Simulation summary

ZrO₂:Nd (Pca2₁, 6.25% cation-site substitution, 1.56% of O sites vacant for charge balance), (111) film, in-plane biaxial strain 0%, a single quasi-random Zr₃₀Nd₂O₆₃ configuration by r2SCAN+rVV10 → average dynamical charge of Nd, Born (transverse) 4.18 e, average dynamical charge of Zr, Born (transverse) 5.35 e, average dynamical charge of O, Born (transverse) -2.68 e